DFT results

bare Cu(100) surface, surface Cu atom (bonded to 8 Cu, and to N of the adsorbate; 0.1 Å above the adsorbate-free surface's top heavy atom) beside intact adsorbed pyridine, at a coverage of 0.99/nm² / RPBE ΔSCF on r2SCAN+rVV10 geometries (remark: its lab check passed, but had no case like this) / binding energy of the Cu 2p3/2 photoemission line (zero at the Fermi level, calibrated using one measured line) 932.57 eV / Cu 2p3/2 binding energy shift relative to the substrate peak -0.24 eV
beta-Si3N4, Ge_{Si}, total spin moment of 0 μB in the 0 charge state and 1 μB in the -1 charge state / DD-r2SCAN (remark: one charge is never the lowest (negative U); the carrier changes its orbital on the way; from an extrapolated curve; such barriers missed their lab check, and real ones can be far lower) / classical barrier for electron capture at charge state 0 (configuration-coordinate diagram) 0.13 eV / Marcus barrier for conduction-band electron capture by the 0 charge state 0.14 eV
dissociation of HfF3(NH3) into HfF2(NH3) and F in the gas phase / PBE0-D3(BJ)//ωB97X-D3(BJ) (remark: not checked against measurements; the spin-orbit correction may lower a closed shell slightly too much) / bond dissociation energy at 0 K 6.70 eV
amorphous In-Zn oxide (In:Zn = 2:1), O atom (bonded to 3 In and 1 Zn; 3.61 Å from the defect) at interstitial H (charge -1; as H on metal; nearest metals Zn at 1.6 Å, In at 2.1 Å, In at 3.1 Å, In at 3.6 Å and Zn at 3.6 Å) / DFT (r2SCAN) (remark: not checked against measurements; a learned potential made the glass; usually not the lowest form at this charge; without the cell's charged background, about 0.2 eV higher per unit of positive charge; with the core hole its sign may differ) / initial-state contribution to the O 1s binding energy shift from the average over O atoms in the defect-free film 0.33 eV / O 1s binding energy shift in the initial-state approximation, relative to the same atom without the defect 0.09 eV
Cl⁻ formation from gas-phase TiCl2Br⁻ by neutral loss of TiClBr / ωB97M-V//ωB97X-D3(BJ) (remark: not checked against measurements) / 0 K dissociation energy 3.04 eV
a free-standing (011) film of 8 cation layers cut from monoclinic (P21/c) HfO2, with 1 HCl taken up on each face per 37 Å² cell / r2SCAN+rVV10 (remark: not checked against measurements) / distance between cation planes 1 and 2, counting inward from the surface (average of top and bottom faces) 1.400 Å / distance between cation planes 2 and 3, counting inward from the surface (average of top and bottom faces) 2.198 Å / distance between cation planes 3 and 4, counting inward from the surface (average of top and bottom faces) 1.504 Å / distance between cation planes 4 and 5, counting inward from the surface (average of top and bottom faces) 2.159 Å
Ca-Zr co-doped wurtzite AlN with 16.7% Ca and 16.7% Zr on the cation sites, (0001) film, equibiaxial strain 0%, one SQS realization, cell contents Al32Ca8Zr8N48 / DFT (LDA) (remark: the same calculation in r2SCAN+rVV10 missed its lab check) / high-frequency dielectric constant perpendicular to the c axis 5.56 / out-of-plane optical dielectric constant (parallel to c) 5.75
HfCp(NMe2)3 adsorbed on hydroxylated monoclinic ZrO2(-111), with 4.5 bridging OH per nm², adsorbed without dissociation, 0.75/nm² / r2SCAN+rVV10 (remark: at best metastable, as a reacted form is lower in r2SCAN+rVV10) / slab deformation energy 0.43 eV / adsorbate deformation energy 1.34 eV / interaction term of the adsorption energy, with adsorbate and surface in their deformed geometries -3.05 eV / Ec^nl contribution to E_ads -0.93 eV
pristine W(110), reaction [C4H11OSi]* + Hf(NMe2)4 → NMe2* + [C4H11OSi]Hf(NMe2)3* (Hf(NMe2)4 = tetrakis(dimethylamido)hafnium) at a full inhibitor layer of methoxytrimethylsilane (bound by SiMe3(OMe) → SiC4H11O* + ½ H2; 2.7 per nm²), 1.48 nm² slab cell, gas phase at 10 Pa / transition-state theory on rev-vdW-DF2//r2SCAN+rVV10 (remark: not checked against measurements; an unconfirmed saddle; with estimated vibrations) / log10(k/s⁻¹) from the adsorbed state at 250 °C -9.3
low-density a-InGaZnO4 model with ρ = 5.53 g·cm⁻³, O atom (bonded to 2 In, 1 Ga and 1 Zn at 1.82 to 2.49 Å), pristine, quenched model 2 / LAK on r2SCAN geometries (remark: such values missed their lab check; a learned potential made the glass) / NQCC C_Q for ¹⁷O 2.71 MHz
hydroxylated α-quartz SiO2(0001) (9.7 geminal silanols/nm²), etch step (*O)2SiF2 + CH3F(g) → (*O)SiF3 + *OCH3 (CH3F breaking the Si-O back bond), 1.44 nm² surface cell / HSE06-D3(BJ)//r2SCAN+rVV10 (remark: r2SCAN+rVV10 missed its lab check on barriers) / barrier height ΔE‡ above the adsorbed pre-reaction complex 3.52 eV / ETS (relative to separated reactants) 3.12 eV / reverse barrier from an intermediate 1.54 eV
Mo (Im-3m, No. 229), vacancy-mediated Li diffusion, substitutional on the Mo site, paired with V_Mo / RPBE on r2SCAN geometries (remark: the same calculation in r2SCAN missed its lab check on differences between solutes) / diffusion activation energy at the equilibrium vacancy concentration 3.97 eV / diffusion activation energy at constant vacancy concentration 1.18 eV